Simulation summary

a-Ga-Zn-O (cation ratio Ga:Zn = 1:2), Ga atom (bonded to 4 O; 2.59 Å from the defect) at interstitial H (charge +1; as a hydroxyl; nearest metals Zn at 2.3 Å, Zn at 2.5 Å, Ga at 2.6 Å, Zn at 2.8 Å and Zn at 2.9 Å) by HSE06 on r²SCAN geometries (remark: such values missed their lab check; a learned potential made the glass) → C_Q(⁷¹Ga) 17.7 MHz
amorphous In-Ga oxide (In:Ga = 2:1), Ga atom (neighbours O at 1.82, 1.85 and 1.86 Å; H at 1.63 Å; nearest metal Ga at 3.10 Å; 1.63 Å from the defect) at an O vacancy holding two H (charge 0; as two H on metals; the missing O was bonded to 2 In and 2 Ga; nearest metals Ga at 2.0 Å, Ga at 2.0 Å, In at 2.6 Å, In at 2.6 Å and Ga at 3.5 Å) by LAK on r²SCAN geometries (remark: such values missed their lab check; a learned potential made the glass) → C_Q(⁷¹Ga) 12.6 MHz, quadrupolar asymmetry parameter ηQ 0.56
a-Ga-Zn-O (cation ratio Ga:Zn = 2:1), Ga atom (bonded to 4 O; 3.22 Å from the defect) at an O vacancy (charge 0; the missing O was bonded to 2 Ga and 1 Zn; nearest metals Ga at 1.7 Å, Zn at 1.7 Å, Ga at 2.4 Å, Ga at 3.2 Å and Ga at 3.5 Å) by HSE06 on r²SCAN geometries (remark: such values missed their lab check; a learned potential made the glass) → C_Q(⁷¹Ga) 16.4 MHz
a-Ga-Zn-O (cation ratio Ga:Zn = 5:1), Ga atom (bonded to 4 O; to 5 O without the defect; 1.96 Å from the defect) at an O vacancy holding one H (charge +1; as H on metal; the missing O was bonded to 3 Ga; nearest metals Ga at 1.6 Å, Ga at 2.0 Å, Ga at 3.0 Å, Ga at 3.1 Å and Zn at 3.3 Å) by LAK on r²SCAN geometries (remark: such values missed their lab check; a learned potential made the glass; includes a lasting rearrangement of the glass) → C_Q(⁷¹Ga) 12.9 MHz
a-In-Ga-O (cation ratio In:Ga = 1:1), Ga atom (bonded to 4 O at 1.84 to 1.92 Å), pristine, quenched model 6 by r²SCAN with semicore states (remark: such values missed their lab check; a learned potential made the glass) → C_Q(⁷¹Ga) -14.7 MHz
a-In-Ga-O (cation ratio In:Ga = 1:2), Ga atom (bonded to 5 O; 3.40 Å from the defect) at an O vacancy (charge 0; the missing O was bonded to 2 In and 1 Ga; nearest metals Ga at 1.6 Å, In at 1.7 Å, In at 2.7 Å, In at 2.9 Å and Ga at 3.4 Å) by r2SCAN meta-GGA (remark: such values missed their lab check; a learned potential made the glass) → C_Q(⁷¹Ga) 16.6 MHz, quadrupolar asymmetry parameter ηQ 0.62
amorphous Ga2O3, Ga atom (bonded to 5 O; 3.16 Å from the defect) at interstitial H (charge -1; as H on metal; nearest metals Ga at 1.6 Å, Ga at 2.8 Å, Ga at 2.9 Å, Ga at 3.0 Å and Ga at 3.2 Å) by HSE06 on r²SCAN geometries (remark: such values missed their lab check; a learned potential made the glass; usually not the lowest form at this charge) → C_Q(⁷¹Ga) -6.6 MHz
a-In–Ga–Zn–O with cation ratio In:Ga:Zn = 1:3:2, Ga atom (bonded to 4 O; 2.67 Å from the defect) at interstitial H (charge -1; as a hydroxyl; nearest metals Ga at 2.4 Å, Ga at 2.7 Å, Ga at 2.7 Å, Zn at 2.7 Å and Zn at 2.7 Å) by r2SCAN meta-GGA (remark: such values missed their lab check; a learned potential made the glass; metals trap two of the electrons, and in HSE06 such forms are almost never as stable as charge +1; includes a lasting rearrangement of the glass; the sign means little, as η is near 1) → C_Q(⁷¹Ga) 25.4 MHz, quadrupolar asymmetry parameter ηQ 0.90